Within r2SCAN ΔSCF, an O atom (neighbours In at 2.03 Å (which has 5 O), Ga at 2.08 Å (5 O), In at 2.26 Å (6 O), In at 2.33 Å (6 O); 2.65 Å from the defect) at an O vacancy holding one H (charge -1; as H on metal; the missing O was bonded to 2 In and 1 Ga; nearest metals Ga at 1.8 Å, In at 2.0 Å, In at 2.4 Å, In at 3.4 Å and In at 3.5 Å) in a-In-Ga-O (cation ratio In:Ga = 2:1) (remark: not checked against measurements; a learned potential made the glass; it may ionize in a larger cell; metals trap two of the electrons, and in HSE06 such forms are almost never as stable as charge +1; includes a lasting rearrangement of the glass; without the cell's charged background, about 0.2 eV higher per unit of positive charge) is found to have a core-level O 1s binding-energy shift (relative to its element's mean in the defect-free film) of -0.21 eV.